DFT results

* atomic H on the Si-terminated TaSi2(10-12) surface, the most weakly bound atom of an adsorbed layer of 9.8 H atoms/nm² (10 per cell), with the others left on the surface, most stable site: rev-vdW-DF2 (remark: metastable, as a structure with another adatom moved lies lower) wavenumber ν̃ of the lowest of three localised hydrogen vibrations in a static lattice 581 cm^-1, median of the three hydrogen vibration frequencies in the rigid-lattice approximation 1122 cm^-1, H local vibrational mode (LVM) frequency, highest of three, host frozen 1383 cm^-1
* atomic H on the Rh(100) surface, the most weakly bound atom of an adsorbed layer of 15.5 H atoms/nm² (9 per cell), with the others left on the surface, most stable site: rev-vdW-DF2 wavenumber ν̃ of the lowest of three localised hydrogen vibrations in a static lattice 533 cm^-1, median of the three hydrogen vibration frequencies in the rigid-lattice approximation 1084 cm^-1, H local vibrational mode (LVM) frequency, highest of three, host frozen 1330 cm^-1